DFT results

HSE06 predicts that polar orthorhombic (Pca21) ZrO2 with Sc on 6.25% of the cation sites and V on 6.25% of the cation sites (stress-free, one quasi-random Zr28Sc2V2O64 cell) (remark: the polar phase is strongly distorted) has a mean static permittivity (at fixed strain) of 31.3, a static permittivity along the long axis a (at fixed strain) of 22.2, a static permittivity along b (at fixed strain) of 34.5 and a static permittivity along the polar axis c (at fixed strain) of 37.3.